Computed values

PtCu2Ag (space group Cmmm) by DFT (r2SCAN) -> bulk modulus 172 GPa
Ti2Nb2C3 (space group C2/m) by DFT (r2SCAN) -> elastic constant (C11) 383 GPa, elastic constant (C12) 110 GPa, elastic constant (C13) 154 GPa, elastic constant (C22) 428 GPa, elastic constant (C23) 111 GPa, elastic constant (C33) 449 GPa
Rh2Ge3 (rhodium germanide) (space group C2/m) by DFT (r2SCAN) -> resistivity times mean free path along worst axis 31.0 ×10⁻¹⁶ Ω m²
CaRu2Al10 (space group Cmcm) by DFT (r2SCAN) -> field gradient Vzz (Ca) -0.35 ×10²¹ V/m², field gradient's asymmetry (Ca) 0.72, quadrupole coupling size (Ca) 0.350 MHz, highest NQR line (Ca) 0.071 MHz, field gradient Vzz (Ru) 3.23 ×10²¹ V/m², field gradient's asymmetry (Ru) 0.53